crystal, space group, case, method, remark, result
orthorhombic Co3NiCu3, #44, -, DFT (PBEsol), without LO-TO splitting, top optical phonon 275 cm⁻¹
rhombohedral K4Au7Ge2, #166, "Ga_{Ge} center, site fraction 1/4", DFT-LDA, doubtful: it includes the strain energy of another functional's geometry, substitution energy 0.2 eV
trigonal SbTeCl, #156, -, TASK, -, hole mass (harmonic mean over directions) 0.885 m_e
BaFeAl3, Pm-3m, "neutral Al-on-Fe antisite, 35-atom cell", hybrid DFT (HSE06), -, density of states within about 0.4 eV of the Fermi level 0.239 states/eV per atom
Hg4SiSe6, Cc, "neutral Si vacancy, 44-atom cell", sX-LDA, -, theoretical widest gap near the Fermi level 0.632 eV; theoretical gap between filled and empty levels 0.632 eV
monoclinic ScSb3S6, #11, "P_{S} center (site 4 of 6), site fraction 1/24", HSE06+D3(BJ), -, theoretical widest gap near the Fermi level 0.978 eV; theoretical gap between filled and empty levels 0.000 eV
orthorhombic YPdGa2, #63, "(010) surface plane, 5.0-Å-thick slab", DFT (r2SCAN), -, mean distance to the nearest neighbour 2.707 Å; distance between the film's outermost nuclei 3.268 Å; shortest distance between two atoms 2.615 Å
IrNi3Se8, -, "V_{Se}^{0} center (next to 3 Ni) in a sheet, 36-atom supercell", DFT (PBEsol), -, density of states within about 0.4 eV of the Fermi level 0.539 states/eV per atom
tetragonal Zr2N, #141, -, BEEF-vdW, -, density of states within about 0.2 eV of the Fermi level 0.428 states/eV per atom
trigonal Ba3NiGe2O8, #164, -, vdW-DF-C09, -, theoretical gap between filled and empty levels 0.971 eV
tetragonal CaPt3P, #107, "(100) surface plane, 8.0-Å-thick slab", r²SCAN+SOC, -, surface energy 1.2 J/m²
monoclinic TiSbTe, #12, "Sb_{Ti}^{0} center, pure-element reservoirs, 30-atom supercell", DFT-LDA, doubtful: it includes the strain energy of another functional's geometry, defect formation energy 3.1 eV